Calculated properties

[rev-vdW-DF2//r²SCAN+rVV10] H-covered Si(100) at 3.4 H atoms/nm², starting from the clean p(2×2) buckled-dimer surface, removal of one surface atom as SiH4(g), 1.18 nm² cell (remark: not checked against measurements; an upper bound): energy cost of removal at the easiest site found, with any ligands abstracted from the surface = 5.16 eV